{"compound": "gas-phase DI process e⁻ + RuCl2(NH2) → 2e⁻ + RuCl2⁺ + NH2", "method": "CCSD(T)//ωB97X-D3(BJ)", "remark": "not checked against measurements", "thermochemical threshold at 0 K [eV]": 11.98}
{"compound": "gas-phase dissociative electron attachment e⁻ + tBuCOOH → tBu + HOCO⁻", "system": "parent molecule: pivalic acid", "method": "B2GP-PLYP-D3(BJ)//ωB97X-D3(BJ)", "remark": "not checked against measurements", "thermochemical threshold at 0 K [eV]": 2.36}
{"compound": "gas-phase dissociative ionization e⁻ + BH(OEt) → BH⁺ + OEt + 2 e⁻", "method": "PBE0-D3(BJ)//ωB97X-D3(BJ)", "remark": "not checked against measurements; a structure keeps a stray imaginary mode", "thermochemical threshold at 0 K [eV]": 14.78}
{"compound": "the gas-phase ion-pair formation e⁻ + SnCl3(OMe) → SnCl2(OMe)⁺ + Cl⁻ + e⁻", "method": "B2GP-PLYP-D3(BJ)//ωB97X-D3(BJ)", "remark": "not checked against measurements", "thermochemical threshold at 0 K [eV]": 8.32}
{"compound": "gas-phase dissociative electron attachment e⁻ + PH2Et → PH2⁻ + C2H5", "method": "PBE0-D3(BJ)//ωB97X-D3(BJ)", "remark": "not checked against measurements", "thermochemical threshold at 0 K [eV]": 1.70}
{"compound": "gas-phase dissociative electron attachment e⁻ + MoO2(NMe2) → MoO2⁻ + NMe2", "method": "CCSD(T)//ωB97X-D3(BJ)", "remark": "not checked against measurements; some of this molecule's thresholds have a large triples correction", "thermochemical threshold at 0 K [eV]": 1.96}
{"compound": "O atom elimination from MoO2H upon gas-phase electron capture to leave the Mo(O)H⁻ anion", "method": "r2SCAN-D4//ωB97X-D3(BJ)", "remark": "not checked against measurements; a ground state's spin is unsure", "thermochemical threshold at 0 K [eV]": 5.39}
{"compound": "fragmentation of an isolated InCl2(OCH2CF3) molecule into InCl2⁻ and OCH2CF3 upon electron attachment", "method": "r2SCAN-D4//ωB97X-D3(BJ)", "remark": "not checked against measurements", "thermochemical threshold at 0 K [eV]": -0.28}
{"compound": "gas-phase reaction e + Rh(NO) → NO⁺ + Rh + 2e", "method": "r2SCAN-D4//ωB97X-D3(BJ)", "remark": "not checked against measurements; a ground state's spin is unsure; an atom's spin-orbit lowering may be too small", "thermochemical threshold at 0 K [eV]": 12.54}
{"compound": "gas-phase dissociative ionization e⁻ + Al(OiPr) → Al⁺ + OiPr + 2 e⁻", "method": "B2GP-PLYP-D3(BJ)//ωB97X-D3(BJ)", "remark": "not checked against measurements", "thermochemical threshold at 0 K [eV]": 11.02}
{"compound": "formation of the Sb(OH)⁺/O⁻ ion pair in electron collisions with free SbO(OH) molecules", "method": "r2SCAN-D4//ωB97X-D3(BJ)", "remark": "not checked against measurements", "thermochemical threshold at 0 K [eV]": 11.43}
{"compound": "gas-phase dissociative electron attachment e⁻ + GaMe(PH3) → Ga(PH3)⁻ + CH3", "method": "r2SCAN-D4//ωB97X-D3(BJ)", "remark": "not checked against measurements", "thermochemical threshold at 0 K [eV]": 1.75}
{"compound": "gas-phase ion-pair formation e⁻ + HfMe(NMe2)2 → Hf(NMe2)2⁺ + CH3⁻ + e⁻", "method": "r2SCAN-D4//ωB97X-D3(BJ)", "remark": "not checked against measurements", "thermochemical threshold at 0 K [eV]": 8.75}
{"compound": "the gas-phase dissociative ionization e⁻ + Y(vinyl)Cl2 → YCl2⁺ + C2H3 + 2 e⁻", "method": "r2SCAN-D4//ωB97X-D3(BJ)", "remark": "not checked against measurements", "thermochemical threshold at 0 K [eV]": 9.86}
{"compound": "the gas-phase ion-pair formation e⁻ + Ir(C2H4)2 → Ir(C2H4)⁻ + C2H4⁺ + e⁻", "method": "B2GP-PLYP-D3(BJ)//ωB97X-D3(BJ)", "remark": "not checked against measurements; a ground state's spin is unsure", "thermochemical threshold at 0 K [eV]": 12.13}
{"compound": "Nb–O bond scission on electron attachment to gas-phase NbO giving Nb⁻ and neutral O", "method": "ωB97M-V//ωB97X-D3(BJ)", "remark": "not checked against measurements; an atom's spin-orbit lowering may be too small", "thermochemical threshold at 0 K [eV]": 6.67}